DFT results

When In5CuPtSr [Imm2] is calculated with r²SCAN, the minimum copper–indium bond distance d_min is 2.59 Å, the minimum platinum–indium bond distance d_min is 2.66 Å and the minimum strontium–platinum bond distance d_min is 3.48 Å.

We ran r2SCAN+rVV10 on Pa3Tl2Se8 [C2/m] and found that its minimum protactinium–selenium bond distance d_min is 2.75 Å and its minimum thallium–selenium bond distance d_min is 3.21 Å.

We ran r²SCAN on Cd4Rh3Li [I4/mmm] and found that its minimum rhodium–cadmium bond distance d_min is 2.74 Å and its minimum lithium–cadmium bond distance d_min is 2.78 Å.

We ran r²SCAN on YMgAg [Pnma] and found that its minimum magnesium–silver bond distance d_min is 2.79 Å and its minimum yttrium–silver bond distance d_min is 2.99 Å.

When PuK3Cl6 [R-3] is calculated with r2SCAN+U, the minimum plutonium–chlorine bond distance d_min is 2.73 Å and the minimum potassium–chlorine bond distance d_min is 3.11 Å.

We ran r²SCAN on LaPd8 [I4/mmm] and found that its shortest Pd–Pd bond length is 2.74 Å and its minimum lanthanum–palladium bond distance d_min is 2.91 Å.

We ran r²SCAN on Sn2Ga3IrY3 [P-62m] and found that its minimum iridium–gallium bond distance d_min is 2.68 Å, its minimum yttrium–iridium bond distance d_min is 2.84 Å and its minimum gallium–tin bond distance d_min is 2.92 Å.

When Al3Mg9Ba2 [C2/c] is calculated with r²SCAN, the minimum magnesium–aluminum bond distance d_min is 2.90 Å, the shortest Mg–Mg bond length is 2.97 Å and the minimum barium–magnesium bond distance d_min is 3.46 Å.

When Mo2GaLiO8 [P-1] is calculated with r²SCAN, the minimum molybdenum–oxygen bond distance d_min is 1.71 Å, the minimum gallium–oxygen bond distance d_min is 1.93 Å and the minimum lithium–oxygen bond distance d_min is 1.97 Å.

We ran r2SCAN+rVV10 on Cs2SnO12H6 [P-3] and found that its minimum oxygen–hydrogen bond distance d_min is 1.00 Å, its shortest O–O bond length is 1.46 Å, its minimum tin–oxygen bond distance d_min is 2.09 Å and its minimum cesium–oxygen bond distance d_min is 3.05 Å.

We ran r²SCAN on Ru6Ta5Mg [Immm] and found that its minimum tantalum–ruthenium bond distance d_min is 2.70 Å and its minimum magnesium–ruthenium bond distance d_min is 2.73 Å.

When La2NiRh3 [R-3m] is calculated with r²SCAN, the minimum nickel–rhodium bond distance d_min is 2.62 Å and the minimum lanthanum–rhodium bond distance d_min is 3.01 Å.

We ran r²SCAN on InAgCuPt [F-43m] and found that its minimum copper–silver bond distance d_min is 2.76 Å, its minimum platinum–copper bond distance d_min is 2.76 Å and its minimum platinum–indium bond distance d_min is 2.76 Å.

When C8H24Ge4MnN2S10 [I-4] is calculated with r2SCAN+rVV10, the minimum hydrogen–carbon bond distance d_min is 1.09 Å, the minimum nitrogen–carbon bond distance d_min is 1.49 Å, the minimum germanium–sulfur bond distance d_min is 2.16 Å and the minimum manganese–sulfur bond distance d_min is 2.42 Å.

We ran r2SCAN+U+rVV10 on CrIn2CsCl6 [Pmn21] and found that its minimum chromium–chlorine bond distance d_min is 2.35 Å, its minimum indium–chlorine bond distance d_min is 2.93 Å and its minimum cesium–chlorine bond distance d_min is 3.50 Å.

We ran r²SCAN on Zn2Rh3Cr [P4/mmm] and found that its minimum rhodium–zinc bond distance d_min is 2.57 Å and its minimum chromium–rhodium bond distance d_min is 2.59 Å.

When PtHgAsO6 [P-31c] is calculated with r²SCAN, the minimum arsenic–oxygen bond distance d_min is 1.85 Å, the minimum platinum–oxygen bond distance d_min is 1.97 Å and the minimum mercury–oxygen bond distance d_min is 2.35 Å.

When Mg2CoPt9 [P4/mmm] is calculated with r²SCAN, the minimum cobalt–platinum bond distance d_min is 2.73 Å, the shortest Pt–Pt bond length is 2.73 Å and the minimum magnesium–platinum bond distance d_min is 2.76 Å.

We ran r²SCAN on Zr2Ga [I4/mcm] and found that its shortest Ga–Ga bond length is 2.73 Å and its minimum zirconium–gallium bond distance d_min is 2.88 Å.

When IrZrBiO6 [P-31c] is calculated with r²SCAN, the minimum iridium–oxygen bond distance d_min is 1.97 Å, the minimum zirconium–oxygen bond distance d_min is 2.10 Å and the minimum bismuth–oxygen bond distance d_min is 2.36 Å.

When Ga2MnSrGe [P4/mmm] is calculated with r²SCAN, the minimum manganese–germanium bond distance d_min is 2.35 Å, the minimum manganese–gallium bond distance d_min is 2.36 Å and the minimum strontium–gallium bond distance d_min is 3.33 Å.

When Al5RhMg [P4/mmm] is calculated with r²SCAN, the minimum rhodium–aluminum bond distance d_min is 2.51 Å, the shortest Al–Al bond length is 2.71 Å and the minimum magnesium–aluminum bond distance d_min is 2.86 Å.

We ran r²SCAN on TaPd9Zn2 [P4/mmm] and found that its minimum palladium–zinc bond distance d_min is 2.69 Å, its shortest Pd–Pd bond length is 2.74 Å and its minimum tantalum–palladium bond distance d_min is 2.74 Å.

When MnTi2Zr [P4/mmm] is calculated with r²SCAN, the minimum titanium–manganese bond distance d_min is 2.55 Å and the shortest Zr–Zr bond length is 3.03 Å.

When PuLaRb2O6 [Fm-3m] is calculated with r²SCAN, the minimum plutonium–oxygen bond distance d_min is 2.01 Å, the minimum lanthanum–oxygen bond distance d_min is 2.40 Å and the minimum rubidium–oxygen bond distance d_min is 3.12 Å.

We ran r²SCAN on IrCa4 [I41/amd] and found that its minimum calcium–iridium bond distance d_min is 2.80 Å.

We ran r2SCAN+rVV10 on Cs2PdI2Cl2 [Pmm2] and found that its minimum palladium–chlorine bond distance d_min is 2.37 Å, its minimum palladium–iodine bond distance d_min is 2.60 Å and its minimum cesium–chlorine bond distance d_min is 3.47 Å.

When Cu2CeSr2S5 [C2/m] is calculated with r²SCAN, the minimum copper–sulfur bond distance d_min is 2.31 Å, the minimum cerium–sulfur bond distance d_min is 2.71 Å and the minimum strontium–sulfur bond distance d_min is 2.96 Å.

We ran r²SCAN on Bi4Pd15Y [P4/mmm] and found that its shortest Pd–Pd bond length is 2.86 Å, its minimum palladium–bismuth bond distance d_min is 2.87 Å and its minimum yttrium–palladium bond distance d_min is 2.90 Å.

We ran r2SCAN+rVV10 on CaTl3K3Br8 [R-3m] and found that its minimum calcium–bromine bond distance d_min is 2.91 Å, its minimum potassium–bromine bond distance d_min is 3.24 Å and its minimum thallium–bromine bond distance d_min is 3.30 Å.

When AuTl2F8 [C2/m] is calculated with r²SCAN, the minimum gold–fluorine bond distance d_min is 2.09 Å and the minimum thallium–fluorine bond distance d_min is 2.16 Å.

We ran r2SCAN+rVV10 on C18H15ISn [P-1] and found that its minimum carbon–hydrogen bond distance d_min is 1.08 Å, its shortest C–C bond length is 1.39 Å, its minimum tin–carbon bond distance d_min is 2.13 Å and its minimum tin–iodine bond distance d_min is 2.75 Å.